{"formula": "rhombohedral Ni₂AuSn₄ (11-20)", "sg": "R-3m, rhombohedral", "case": "6.3 Å slab", "xc": "r2SCAN meta-GGA", "E_vac − E_F [eV]": 4.45}
{"formula": "orthorhombic Sc₄HfN₅", "sg": "Immm, orthorhombic", "case": "B_N center (site 3 of 3), 20% B doping", "xc": "r2SCAN meta-GGA", "unit-cell parameter a [Å]": 3.200, "b lattice parameter [Å]": 4.576, "unit cell dimension c [Å]": 16.46, "mean dopant–neighbour distance over the 6 closest atoms [Å]": 2.353, "volume change per atom [%]": 5.820}
{"formula": "tetragonal Cu₄TlS₃", "sg": "P4/mmm, tetragonal", "xc": "HISS", "DOS near E_F (about ±0.4 eV) [states/eV per atom]": 0.343}
{"formula": "tetragonal CdIn₂O₄ (cadmium indate)", "sg": "I4₁/amd, tetragonal", "case": "Cu_Cd center, substitution level 1/4", "xc": "MACE-MPA-0 (machine-learned potential)", "ΔE_sub [eV]": 1.94}
{"formula": "orthorhombic BaPdZnSb₂", "sg": "Cmme, orthorhombic", "case": "Pb_Sb center (4-fold site), substitution level 1/12", "xc": "PET-MAD-S 1.6 (machine-learned potential)", "ΔE_sub [eV]": 0.41}
{"formula": "orthorhombic AgNi₂GaF₈ (100)", "sg": "Cmmm, orthorhombic", "case": "10.0 Å slab", "xc": "PBEsol+DMFT", "largest long-lived d-shell local moment in the paramagnetic state [Bohr magnetons]": 1.948, "max. d-shell μ_inst [Bohr magnetons]": 1.962}
{"formula": "orthorhombic V₃AlN", "sg": "Cmcm, orthorhombic", "xc": "DFT (PBEsol)", "B_0 [GPa]": 190}
{"formula": "rhombohedral Cs₅CuAs₂ (10-10)", "sg": "R-3m, rhombohedral", "case": "5.3 Å slab", "xc": "DFT (PBEsol)", "E_vac − E_F [eV]": 1.52}
{"formula": "BaCaZn", "case": "thin (110)-oriented layer, thickness ~11 Å, Sr replacing the outermost Ba atoms", "xc": "DFT (PBEsol)", "DOS near E_F (about ±0.2 eV) [states/eV per atom]": 0.998}
{"formula": "tetragonal Hf₈Al (100)", "sg": "I4/mmm, tetragonal", "case": "9.4 Å slab", "xc": "MACE-MPA-0 (machine-learned potential)", "surface energy [J m-2]": 1.96}
{"formula": "hexagonal Sc₃Co₂Zn₃", "sg": "P-62m, hexagonal", "case": "neutral V_Zn center, 24 atoms per supercell", "xc": "DFT-LDA", "DOS near E_F (about ±0.4 eV) [states/eV per atom]": 0.764}
{"formula": "monoclinic PbSn₄Te₅", "sg": "C2/m, monoclinic", "case": "neutral V_Sn center (site 1 of 2), 30-atom simulation cell, with respect to the elemental phases", "xc": "HSE06 hybrid DFT", "remark": "doubtful: it includes the strain energy of another functional's geometry", "E_f [eV]": 0.90}
{"formula": "tetragonal LaSc₂In₃ (110)", "sg": "P4/mmm, tetragonal", "case": "10.2 Å slab", "xc": "HSE06 hybrid DFT", "DOS near E_F (about ±0.2 eV) [states/eV per atom]": 0.482}
{"formula": "orthorhombic Na₂PbI₄", "sg": "Cmmm, orthorhombic", "case": "Sb_Pb center, substitution level 1/4", "xc": "r2SCAN meta-GGA", "computed max. energy gap near E_F [eV]": 1.968, "computed highest occupied to lowest unoccupied eigenvalue gap [eV]": 0.000}
{"formula": "triclinic Ca₃Ni₂Ga₃", "sg": "P-1, triclinic", "xc": "vdW-DF2", "DOS near E_F (about ±0.4 eV) [states/eV per atom]": 0.527}
{"formula": "tetragonal W₂RuPt (100)", "sg": "I4/mmm, tetragonal", "case": "5.8 Å slab", "xc": "HSE06 hybrid DFT", "computed energy band gap [eV]": 0.00}
{"formula": "tetragonal ThNAt", "sg": "P4/nmm, tetragonal", "case": "neutral V_Th center, 24 atoms per supercell", "xc": "r²SCAN+D3(BJ)", "average displacement of first-nearest-neighbor atoms away from the defect site [Å]": 0.176, "largest atomic shift in the host crystal [Å]": 0.179}
{"formula": "trigonal ordered In₀.₂₅Ga₀.₇₅N", "sg": "P3m1, trigonal", "case": "Cd_Ga center (site 3 of 6), substitution level 1/18", "xc": "DFT (PBEsol)", "ΔE_sub [eV]": 3.36}
{"formula": "trigonal NaGeBiTe₃", "sg": "P3m1, trigonal", "case": "neutral V_Bi center, 24 atoms per supercell", "xc": "TPSSh", "computed max. energy gap near E_F [eV]": 0.979, "computed highest occupied to lowest unoccupied eigenvalue gap [eV]": 0.000, "largest local spin magnetic moment μ_spin [Bohr magnetons]": 0.139}
{"formula": "BaEuCu2Ga4", "sg": "Amm2", "xc": "HSE06 hybrid DFT", "DOS near E_F (about ±0.4 eV) [states/eV per atom]": 0.362, "spin polarization near the Fermi level [%]": 1.88, "largest local spin magnetic moment μ_spin [Bohr magnetons]": 6.996, "mixing energy relative to BaCuGa₂ and EuCuGa₂ in the Cmcm structure [meV per atom]": 15.48}
{"formula": "trigonal BaVRuO₆", "sg": "P312, trigonal", "xc": "DFT (PBEsol)", "remark": "not the ground state", "formation energy from the elements [eV per atom]": -2.02}
{"formula": "tetragonal RbMnCl₂Br", "sg": "I4/mcm, tetragonal", "case": "neutral V_Rb center, 40 atoms per supercell", "xc": "DFT-LDA", "remark": "doubtful: the moment doesn't fit the electron count, so bands are partly filled on this k-mesh", "net μ_spin per cell [Bohr magnetons]": 0.648, "largest local spin magnetic moment μ_spin [Bohr magnetons]": 4.614}
{"formula": "CaPtP", "sg": "Pmc21", "case": "(110) surface, 3.8 Å film", "xc": "DFT (PBEsol)", "surface energy [J m-2]": 1.10}
{"formula": "tetragonal Ba₂MgGa₃Al₄", "sg": "P-4m2, tetragonal", "case": "neutral V_Ga center (5-fold site), 30 atoms per supercell", "xc": "r²SCAN+SOC", "DOS near E_F (about ±0.4 eV) [states/eV per atom]": 0.334}
{"formula": "orthorhombic AgCuAu₂Sn₂ (110)", "sg": "Cmme, orthorhombic", "case": "5.3 Å slab", "xc": "HISS", "DOS near E_F (about ±0.2 eV) [states/eV per atom]": 0.291}
{"formula": "trigonal ordered Hf₀.₈Zr₀.₂S₂", "sg": "P-3m1, trigonal", "xc": "HSE06+D3(BJ)", "computed max. energy gap near E_F [eV]": 1.677, "computed highest occupied to lowest unoccupied eigenvalue gap [eV]": 1.677}
{"formula": "monoclinic Nb₆Co₂BiSb", "sg": "Pm, monoclinic", "xc": "mBEEF", "DOS near E_F (about ±0.4 eV) [states/eV per atom]": 0.727}
{"formula": "hexagonal VMoN₂ (11-20)", "sg": "P-6m2, hexagonal", "case": "7.0 Å slab", "xc": "DFT (PBEsol)", "surface energy [J m-2]": 2.93}
{"formula": "monoclinic Pb₃Hg₃SeTe₂S₃", "sg": "Cm, monoclinic", "xc": "DFT-LDA", "remark": "doubtful: it includes the strain energy of another functional's geometry", "formation energy from the elements [eV per atom]": -0.30}
{"formula": "orthorhombic Zn₇SSe₆", "sg": "Imm2, orthorhombic", "case": "neutral V_Zn center (site 4 of 4), 28-atom simulation cell, with respect to the elemental phases", "xc": "rev-vdW-DF2", "remark": "doubtful: it includes the strain energy of another functional's geometry", "E_f [eV]": 3.03}
{"formula": "monoclinic MnAuSe₄", "sg": "P2/m, monoclinic", "case": "Br_Se center (next to 2 Au and 1 Mn), 12.5% Br doping", "xc": "DFT (PBEsol)", "unit-cell parameter a [Å]": 4.936, "b lattice parameter [Å]": 3.606, "unit cell dimension c [Å]": 7.056, "mean dopant–neighbour distance over the 3 closest atoms [Å]": 2.614, "volume change per atom [%]": 0.624}
{"formula": "tetragonal HfCoPt₂", "sg": "I4/mmm, tetragonal", "xc": "DFT (PBEsol)", "B_0 [GPa]": 233}